Task: estimate the PET-OMAD-S (machine-learned potential) result for CuInSe2 (I41/amd).
Answer: energy difference ΔE with respect to the I-42d phase 161.1 meV atom⁻¹

Q: What does GGA-PBE give for CdSnAs2 (P-4m2) (remark: doubtful: it includes the strain energy of another functional's geometry)?
A: The energy difference ΔE with respect to the I-42d phase is 24.54 meV atom⁻¹.

Q: What does GGA-PBEsol give for alpha-quartz silicon(IV) oxide (remark: doubtful: it includes the strain energy of another functional's geometry)?
A: The energy difference ΔE with respect to the I-42d phase is 4.56 meV atom⁻¹.

Q: What does DFT-LDA give for 4H-stannic sulfide?
A: The energy difference ΔE with respect to the I-42d phase is -117.7 meV atom⁻¹.

Q: What does r2SCAN+D3(BJ) give for In2SbAs (P-4m2) (remark: doubtful: it includes the strain energy of another functional's geometry)?
A: The energy difference ΔE with respect to the I-42d phase is 14.39 meV atom⁻¹.